Simulation summary

We ran PBEsol on HSE06 geometries on rhodium incorporated on the hafnium sublattice in m-hafnium oxide (charge 0, spin 1/2, about C1 symmetry, nucleus: O with 3 Hf at 2.08 to 2.13 Å, 2.67 Å from the atom with the most spin) and found that its isotropic hyperfine interaction with the oxygen-17 nucleus is -16.3 MHz, its A_dip(¹⁷O) (A∥ = A_iso + 2A_dip) is -12.9 MHz, its ¹⁷O nuclear quadrupole coupling e²Qq/h is 0.53 MHz and its net spin within the atom's Voronoi cell is 0.084 electrons.